DFT results

| compound | symmetry | case | method | result |
|---|---|---|---|---|
| TiNiSi4 | R-3m | - | PET-OMat-S (machine-learned potential) | cell volume per atom 14.8 A^3/atom |
| Ti3C2 MXene | P6_3/mmc, #194 | - | MACE-MPA-0 (machine-learned potential) | cell volume per atom 12.6 A^3/atom |
| ScGe2SbTe5 | P3m1, #156 | +3% (0001) biaxial strain | rev-vdW-DF2 | hole eff. mass (directional harmonic avg.) 0.123 mₑ; strain-induced change in total energy 12.34 meV atom⁻¹; ⟨σ_∥⟩ (tension positive) 2.196 GPa |
| MgB2HfO6 | R-3, #148 | - | DFT (PBEsol) | cell volume per atom 9.7 A^3/atom |
| Pb3SnSi | R3m, #160 | - | PET-MAD-S 1.6 (machine-learned potential) | cell volume per atom 35.7 A^3/atom |
| AlGaAsSb | P3m1, #156 | - | DFT (PBEsol) | lowest optical phonon frequency at Γ (imaginary shown as negative) 45.54 cm^-1 |
| WMoN2 | P63/mmc | -1.5% uniaxial strain along [0001] | DFT (PBEsol) | avg. transverse strain ε_T 0.413 % |
| zincblende CuCl | F-43m, #216 | -1.5% (110) biaxial strain | GFN1-xTB (tight binding) | lowest optical phonon frequency at Γ (imaginary shown as negative) 218.8 cm^-1 |
| InScB2O6 | R-3, #148 | uniaxially strained by -2.4% along [1-100] | DFT (PBEsol) | avg. transverse strain ε_T 0.874 % |
| TiZnAg2O4 | P-3m1, #164 | - | MACE-MPA-0 (machine-learned potential) | bulk elastic modulus 111 GPa |
| V3O4 | Fd-3m | -2.4% biaxial strain in the (001) plane | DFT (PBEsol) | cell volume per atom 10.4 A^3/atom |
| Ti3Mo2N5 | Immm, #71 | - | DFT (PBEsol) | formation energy per atom -1.32 eV/atom |